rVV10 predicts that C22H18Cl2N2Pd (P-1) (remark: without LO-TO splitting) has a top zone-centre optical mode of 3122 1/cm.